First-principles data

Task: estimate the r2SCAN result for tetragonal Ti2MoCu in P4/mmm, #123.
Answer: rigidity modulus 40 GPa and tensile modulus 111 GPa

Task: estimate the r2SCAN+rVV10 result for trigonal BaBi2O6 in P-31m, #162.
Answer: rigidity modulus 33 GPa and tensile modulus 86 GPa

Q: What does r2SCAN give for trigonal BaThPd2P2 in P-3m1, #164?
A: The rigidity modulus is 42 GPa and the tensile modulus is 109 GPa.

Task: estimate the r2SCAN result for orthorhombic TbFe2GeN in Cmcm, #63.
Answer: rigidity modulus 78 GPa and tensile modulus 197 GPa

Task: estimate the r2SCAN result for ScIn(BO3)2 in R-3.
Answer: rigidity modulus 82 GPa and tensile modulus 214 GPa

Task: estimate the r2SCAN+rVV10 result for tetragonal Sn5SbTe4 in I4/m, #87.
Answer: rigidity modulus 25 GPa and tensile modulus 64 GPa

Task: estimate the r2SCAN+rVV10 result for tetragonal Y5Bi4Te in I4/m, #87.
Answer: rigidity modulus 38 GPa and tensile modulus 95 GPa

Task: estimate the r2SCAN+rVV10 result for monoclinic Ca3Al2N4 in C2/c, #15.
Answer: rigidity modulus 78 GPa and tensile modulus 193 GPa

Task: estimate the PBEsol result for Y4Sb3Se in Cmmm.
Answer: rigidity modulus 42 GPa and tensile modulus 104 GPa

Task: estimate the r2SCAN+rVV10 result for orthorhombic Rb2SeS in Cmcm, #63.
Answer: rigidity modulus 7 GPa and tensile modulus 20 GPa

Q: What does r2SCAN+rVV10 give for orthorhombic Y2TiN in Immm, #71?
A: The rigidity modulus is 50 GPa and the tensile modulus is 125 GPa.

Task: estimate the r2SCAN result for monoclinic Pd6Pt3Cu in P21/m, #11.
Answer: rigidity modulus 57 GPa and tensile modulus 157 GPa

Q: What does PBEsol give for wurtzite-derived magnesium germanium nitride?
A: The rigidity modulus is 84 GPa and the tensile modulus is 213 GPa.

Task: estimate the r2SCAN result for monoclinic Ti2VTe4 in C2/m, #12.
Answer: rigidity modulus 36 GPa and tensile modulus 89 GPa

Task: estimate the r2SCAN result for rhombohedral silver thiocyanate (AgSCN) in R3m, #160.
Answer: rigidity modulus 5 GPa and tensile modulus 14 GPa

Q: What does r2SCAN give for Pt4AlGe3 in Pm?
A: The rigidity modulus is 68 GPa and the tensile modulus is 179 GPa.

Task: estimate the r2SCAN result for AgTaP2O6(P2O7) in P212121.
Answer: rigidity modulus 28 GPa and tensile modulus 67 GPa

Task: estimate the r2SCAN+U result for CaFeSiO4 in Pnma.
Answer: rigidity modulus 49 GPa and tensile modulus 130 GPa

Q: What does r2SCAN+rVV10 give for Ho5BiTe5 in C2/m?
A: The rigidity modulus is 35 GPa and the tensile modulus is 86 GPa.

Q: What does r2SCAN+rVV10 give for orthorhombic AgMgGaSe3 in C2221, #20?
A: The rigidity modulus is 17 GPa and the tensile modulus is 47 GPa.

Q: What does r2SCAN give for tetragonal NdTiGe in P4/nmm, #129?
A: The rigidity modulus is 49 GPa and the tensile modulus is 122 GPa.

Q: What does r2SCAN+rVV10 give for C6H12O8·H2O in P-1?
A: The rigidity modulus is 12 GPa and the tensile modulus is 30 GPa.

Task: estimate the r2SCAN result for orthorhombic Ca2Ag3In5 in Cmc21, #36.
Answer: rigidity modulus 18 GPa and tensile modulus 48 GPa

Task: estimate the r2SCAN result for SrLaMgRuO6 in P21.
Answer: rigidity modulus 79 GPa and tensile modulus 201 GPa